DFT results

Task: estimate the HSE06 on r2SCAN+rVV10 geometries result for zinc- and zirconium-codoped wurtzite Al0.75Sc0.25N, with 2.08% and 2.08% of cation sites occupied, respectively (fully relaxed, single Al34Sc12ZrZnN48 SQS) (remark: this method missed its lab check).
Answer: theoretical electronic band gap (counting any defect levels) 4.53 eV

Task: estimate the HSE06 on r2SCAN+rVV10 geometries result for Er-substituted polar orthorhombic Hf0.5Zr0.5O2 with Er on 6.25% of cation sites and 1.56% of the O sites vacant to compensate it ((001) epitaxial film, biaxial strain of 0%, alloy modelled by one Hf15Zr15Er2O63 SQS, spatially uniform switching by oxygen transit through the metal planes, via Pbcm) (remark: 4f levels left out).
Answer: theoretical electronic band gap (at the transition state) 4.84 eV

Task: estimate the HSE06 on r2SCAN+rVV10 geometries result for polar orthorhombic (Pca21) HfO2 with Mg on 6.25% of the cation sites and compensating vacancies on 3.12% of the O sites ((001) film at -2% biaxial strain, one quasi-random Hf30Mg2O62 cell, uniform polarization reversal with oxygen crossing the cation planes, through Pbcm).
Answer: theoretical electronic band gap (at the transition state) 4.87 eV

Task: estimate the HSE06 on r2SCAN+rVV10 geometries result for yttrium-doped ZrO2, antipolar orthorhombic phase (Pbca), 12.5% of cation sites doped, 3.12% of oxygen sites vacant as compensation (epitaxially strained to the (001) plane of the polar phase at -2% biaxial strain, in its own lowest-energy orientation, single Zr28Y4O62 SQS) (remark: not checked against measurements).
Answer: theoretical electronic band gap (counting any defect levels) 5.26 eV

Task: estimate the DD-PBE0 on r2SCAN+rVV10 geometries result for Cd-substituted perovskite CaTiO3 (1 Cd on Ca sites per 8 formula units) (zero-stress geometry, Pm) (remark: not checked against measurements).
Answer: theoretical electronic band gap 3.92 eV

Q: What does HSE06 on r2SCAN+rVV10 geometries give for polar orthorhombic (Pca21) HfO2 with Sr on 3.12% of the cation sites, compensating vacancies on 1.56% of the O sites and uncompensated vacancies on 3.12% of the O sites (stress-free, one quasi-random Hf31SrO61 cell, lowest unconstrained path found for polarization reversal in 32 formula units) (remark: the saddle is unconfirmed)?
A: The theoretical electronic band gap (at the transition state) is 2.25 eV.

Task: estimate the HSE06 on r2SCAN+rVV10 geometries result for orthorhombic antipolar Hf0.5Zr0.5O2 (space group No. 61, Pbca) containing magnesium on 6.25% and niobium on 12.5% of its cation sites (fully relaxed, single Hf13Zr13Nb4Mg2O64 SQS) (remark: not checked against measurements).
Answer: theoretical electronic band gap (counting any defect levels) 4.18 eV

Task: estimate the DFT-LDA result for the Ga2Te3/Ga2Te3 bilayer with α-In2Se3-type layers, sixfold sides facing each other and stacking sequence AbBcA BaCcB (sites labeled bottom to top, uppercase for anions and lowercase for cations) (remark: not checked against measurements; rough, as the gap is nearly or fully closed; a layer's own planes slip at some shifts, so it may keep its form only by symmetry; a negative gap means that bands overlap).
Answer: theoretical electronic band gap -0.13 eV